DFT results

(-111) facet of monoclinic HfO₂ hydroxylated to 2.3 terminal and 2.3 bridging OH sites per nm², band of the rock of CH3 bonded to In (the lower in wavenumber of 2 such; 2 modes per cell) at the reacting site after the step O-H* + InMe3 → O-InMe2* + CH4, in-plane cell area of 1.3 nm² by r2SCAN+rVV10 (remark: not checked against measurements; noisy force constants; the product may have lower forms) → IR band intensity per simulation cell (electric field along the surface normal) 2.3 km/mol
trimethylsilylated α-cristobalite SiO₂(101) (2.4 OSiMe3/nm², 2.4 OH/nm²), C atom (in a molecule with no bond to the surface; bonded to 2 H and 2 C; one of 2 alike) of intact adsorbed BuNH2, θ = 0.61 nm⁻² by r2SCAN on r2SCAN+rVV10 geometries (remark: one of several forms of this termination) → ground-state partial charge on C from Bader analysis 0.04 e, Bader charge of C with the core hole (hole charge included) -1.09 e, Bader electrons gained by the adsorbate upon core-hole creation (overestimates the charge transfer) 0.09, max–min spread in initial-state C 1s chemical shifts among like atoms 0.14 eV